gaseous AuCl(PMe3)⁺ (doublet, cation of: chloro(trimethylphosphine)gold) was studied in ωB97X-D3(BJ), where its zero-point energy equals 3.171 eV. C_Si at the 90° Shockley partial in Si (silicon) (Fd-3m) (Burgers vector 1/6⟨112⟩, line along ⟨110⟩, glide plane (111), core structure: glide set, with the double-period reconstruction, one defect per 15.4 Å of line) was studied in r2SCAN, where its distance from C to its nearest atom (at the core, charge 0) equals 1.95 Å, its Löwdin charge of C (at the core, charge 0) equals -0.81 e, its distance of its best site from the core's centre (charge 0) equals 4.2 Å and its excess Voronoi volume of its best site in the clean core (charge 0) equals -5.9 %. The band of the O-H stretch of weakly hydrogen-bonded OH bonded to two Al (one mode per cell) at the reacting site after the step O-H* + HfI4 → O-HfI3* + HI on hydroxylated α-Al2O3(0001), with 15.3 bridging OH per nm² (1.4 nm² cell) was studied in rev-vdW-DF2 (remark: such values missed their lab check in r2SCAN+rVV10; the product may have lower forms), where its harmonic wavenumber equals 3606 cm-1. H migration by the interstitial mechanism in Hf (P63/mmc) (no tunneling, in the fastest direction, nearly isotropic) was studied in r2SCAN + harmonic transition-state theory (remark: this method missed its lab check on activation energies), where its log10 of the diffusivity in m²/s (100 °C) equals -12.7, its log10 of the diffusivity in m²/s (400 °C) equals -9.8, its log10 of the diffusivity in m²/s (800 °C) equals -8.4, its activation energy of diffusion (Arrhenius slope at 400 °C) equals 0.49 eV and its log10 of the diffusion prefactor D0 in m²/s (400 °C) equals -6.1. The reaction HBr(g) → Br(surface) + 1/2 H2(g) on RuAl(110) slab, initially bare, with Br surface coverage of 4.0 atoms per square nanometre (1.00 nm² cell) was studied in r2SCAN+rVV10 (remark: this method missed its lab check; r2SCAN+rVV10's magnetism here may be an artefact), where its mean reaction energy (from zero up to this coverage) equals -1.90 eV. F-substituted β-Si3N4(0001) (6.0 F/nm² and 6.0 NH/nm² before substitution, 2.0 N/nm² removed, 3 F added per N removed) (1.50 nm² cell) was studied in r2SCAN+rVV10 (remark: a rebuilt layer, which a real surface needn't reach), where its mean Bader charge before the modification (lifted surface Si bonded to 2 F of the added atoms) equals 3.27 e, its mean Bader charge after the modification (lifted surface Si bonded to 2 F of the added atoms) equals 3.34 e, its mean length of the intact back bonds to N before the modification (lifted surface Si bonded to 2 F of the added atoms) equals 1.715 Å and its mean length of the intact back bonds to N after the modification (lifted surface Si bonded to 2 F of the added atoms) equals 1.703 Å. A C atom (bonded to N and 3 C; C-N 1.49 Å, C-C 1.53 Å) of intact adsorbed SiH2(NHtBu)2 on bare CoSi2(111), ending in a Si-Co-Si trilayer (coverage 0.91 per nm²) was studied in r2SCAN on r2SCAN+rVV10 geometries (remark: at best metastable, as a reacted form is lower; the hole is probably overscreened in this small cell), where its Bader charge of C (with the core hole, counting its charge) equals -0.68 e and its adsorbate's gain of Bader electrons with the core hole (which overstates the charge transfer) equals 0.32. Within HSE06 on r2SCAN+rVV10 geometries, Ce dopant on the Hf site at the 180° (100) domain wall in orthorhombic Pca2_1 Hf0.5Zr0.5O2 (with the tetragonal pattern reversed and the polar layers in register, cations ordered in planes that alternate along c, charge 0, defect at (0, 0, 0) of the non-polar parent's cell, one defect per 51 Å² of wall) (remark: not checked against measurements) is found to have a size of its energy difference between the two domains of 0.001 eV. An O atom (neighbours In at 2.15 Å (which has 5 O), In at 2.17 Å (4 O), In at 2.24 Å (5 O), In at 2.43 Å (7 O); 2.84 Å from the defect) at an O vacancy holding two H (charge 0; as two H on metals; the missing O was bonded to 3 In; nearest metals In at 2.0 Å, In at 2.2 Å, In at 2.5 Å, Zn at 2.6 Å and In at 3.6 Å) in amorphous mixed oxide of indium, gallium and zinc in the atomic proportions 3:1:1 was studied in r2SCAN (remark: such values missed their lab check; a learned potential made the glass; the sign means little, as η is near 1), where its quadrupole coupling C_Q of ¹⁷O equals 3.17 MHz and its field-gradient asymmetry η equals 0.89. HfBe2 (P6/mmm) was studied in RPBE (remark: the lattice has imaginary phonons at 295 K in one or more functionals), where its lattice constant a equals 3.8093 Å and its lattice constant c equals 3.2039 Å. Experiment gives it a = 3.783, c = 3.163 Å (AlB2 type, X-ray diffraction). An O interstitial (O_i) in InGaZnO4 (IGZO) (P2/m) (Ga and Zn ordered in rows, charge +1, spin 1/2, about Cs symmetry, nucleus: In with 6 O at 2.12 to 2.31 Å, 2.31 Å from the atom with the most spin) was studied in r2SCAN on HSE06 geometries (remark: the state is in doubt; the isotropic part lacks core polarization), where its isotropic ¹¹⁵In hyperfine coupling a equals -21.7 MHz and its axial ¹¹⁵In hyperfine coupling b (A∥ = a + 2b) equals -0.81 MHz. Within transition-state theory on optB88-vdW//r2SCAN+rVV10, GeCl4 adsorbed on dried a-SiO2 substrate with strained Si exposed at the surface and free OH at 1.4 groups/nm² (1.45 nm² cell, gas at 10 Pa) (remark: not checked against measurements; one patch of a glass that a learned potential made; the slab has a lower form) is found to have a log10 of the equilibrium fractional coverage by the intact molecule, ignoring reactions (250 °C) of -5.7.